With r²SCAN+rVV10, we obtain for PdCu3(111) [Pm-3m] on top of C(111) [Fd-3m] a shortest distance across of 2.02 Å.

With r²SCAN+rVV10, we obtain for K(110) [Im-3m] on top of MoSe2(0001) [P63/mmc] a shortest distance across of 3.15 Å and an interface dipole of -1.91 eV.

Calculations on RuP2(010) [Pnnm] on top of Si(100) [Fd-3m], lattice match 3 with r²SCAN+rVV10 yield a shortest distance across of 2.24 Å and an interface dipole of 0.186 eV.

With r²SCAN+rVV10, we obtain for Fm-3m HoTe(100) on Pm-3m BaZrO3(100) a shortest distance across of 2.47 Å and an interface dipole of 1.65 eV.

Calculations on Nb(111) [Im-3m] on top of ZrO2(111) [Fm-3m], lattice match 2 with r²SCAN+rVV10 yield a shortest distance across of 2.04 Å and an interface dipole of 0.0627 eV.

With r²SCAN+rVV10, we obtain for LaTe(100) [Fm-3m] on top of SiO2(001) [P41212] a shortest distance across of 2.20 Å.

With r²SCAN+rVV10, we obtain for Cu(111) [Fm-3m] on top of Au2O3(110) [Fdd2] a shortest distance across of 1.89 Å and an interface dipole of -1.14 eV.

With r²SCAN+rVV10, we obtain for PdSi(011) [Pnma] on top of InN(10-10) [P63mc] a shortest distance across of 1.74 Å and an interface dipole of 0.371 eV.

With r²SCAN+rVV10, we obtain for C2 Ni5Ge3(100) on Fm-3m BaS(100) a shortest distance across of 2.20 Å and an interface dipole of 1.81 eV.

Calculations on Pd(111) [Fm-3m] on top of SnO2(101) [P42/mnm], lattice match 2 with r²SCAN+rVV10 yield a shortest distance across of 2.04 Å and an interface dipole of -0.995 eV.

With r²SCAN+rVV10, we obtain for P63/mmc Ti(10-10) on Pn-3m SiC2N4(100) a shortest distance across of 1.95 Å.

Calculations on Ta2C(01-11) [P-3m1] on top of K3As(0001) [P63/mmc] with r²SCAN+rVV10 yield a shortest distance across of 2.56 Å and an interface dipole of 2.89 eV.

Calculations on Cu(111) [Fm-3m] on top of Cu2MgSiSe4(010) [Pmn21] with r²SCAN+rVV10 yield a shortest distance across of 2.40 Å and an interface dipole of 0.455 eV.

With r²SCAN+rVV10, we obtain for Ba4As2O(001) [I4/mmm] on top of SiO2(110) [I-42d] a shortest distance across of 2.29 Å and an interface dipole of -2.18 eV.

Calculations on Mg(0001) [P63/mmc] on top of La4Ti3O12(0001) [R-3] with r²SCAN+rVV10 yield a shortest distance across of 2.04 Å and an interface dipole of 1.93 eV.

Calculations on Pm-3m YAg(110) on F-43m TiPtGe(110) with r²SCAN+rVV10 yield a shortest distance across of 2.74 Å and an interface dipole of -0.852 eV.

With r²SCAN+rVV10, we obtain for P-3m1 Er2O2Se(01-11) on Fd-3m Si(100) a shortest distance across of 1.73 Å.

With r²SCAN+rVV10, we obtain for MnIr(110) [P4/mmm] on top of BiGaO3(001) [Pcca] a shortest distance across of 1.90 Å and an interface dipole of -0.371 eV.

With r²SCAN+rVV10, we obtain for AuZn(100) [Pm-3m] on top of CaO(100) [Fm-3m], lattice match 2 a shortest distance across of 2.09 Å and an interface dipole of 2.97 eV.

Calculations on NbN(100) [Fm-3m] on top of Y2Ge2O7(001) [P43212] with r²SCAN+rVV10 yield a shortest distance across of 1.91 Å.

Calculations on P63/mmc Zr(10-11) on P21/c As2Se3(010) with r²SCAN+rVV10 yield a shortest distance across of 2.53 Å and an interface dipole of -1.03 eV.

Calculations on TaN(10-10) [P-62m] on top of CaZrO3(100) [Pnma], lattice match 3 with r²SCAN+rVV10 yield a shortest distance across of 1.96 Å.

With r²SCAN+rVV10, we obtain for Sn(110) [I41/amd] on top of CoGa3(100) [P42/mnm] a shortest distance across of 2.51 Å.

With r²SCAN+rVV10, we obtain for P63/mmc AuSn(10-10) on Ibam SiSe2(010), fit 3 a shortest distance across of 3.10 Å and an interface dipole of 0.286 eV.